According to EV93, the (010) face of PbLi<sub>2</sub>GeS<sub>3</sub>Se (Cm) (18.4 Å thick) has an IP of 4.88 eV. According to r2SCAN+rVV10, the (010) face of V<sub>2</sub>Co<sub>2</sub>O<sub>7</sub> (C2/m) (8.5 Å thick) has an IP of 5.93 eV. According to HISS, the (010) face of Ag<sub>2</sub>Cr<sub>2</sub>SbS<sub>6</sub> (C2/m) (16.1 Å thick) has an IP of 5.22 eV. At the HSE level, the (100) face of Pb<sub>2</sub>SeTe (I4<sub>1</sub>/amd) (9.4 Å thick) shows an IP of 4.65 eV. At the HSE level, the (110) face of beta-Sr<sub>2</sub>GeN<sub>2</sub> (7.3 Å thick) shows an IP of 2.93 eV. According to GGA-PBEsol, the (010) face of Ti<sub>2</sub>Ga<sub>2</sub>O<sub>7</sub> (P2<sub>1</sub>/c) (4.9 Å thick) has an IP of 6.95 eV. At the WC level, the (11-20) surface of ScSH (P-6m2) (6.9 Å film) shows an IP of 5.18 eV. According to HSE12s, the (001) surface of Ra2GeO4 (I4/mmm) (13.3 Å film) has an IP of 3.78 eV.